Calculated properties

| Compound | Method | Specific resistance [fΩ m²] |
|---|---|---|
| Cu Σ5(100) twist GB with S substituted at the tight site | r2SCAN (our DFT code, on a learned potential's structure) | 0.632 |
| Mo Σ7(123) GB + V_Mo (loose site, 2× cell) | r2SCAN (our DFT code, on a learned potential's structure) | 0.861 |
| Ru (10-13) GB with O at both interstitial site 1 and the small-volume substitutional site | LDA (SIESTA, on a learned potential's structure, single-ζ) | 0.609 |
| Cu Σ17(410) grain boundary | LDA (CP2K, unrelaxed, basis: double-ζ polarised, grid ry: 600, mesh ang: 28, reach ang: 12, transmission mesh ang: 130) | 0.125 |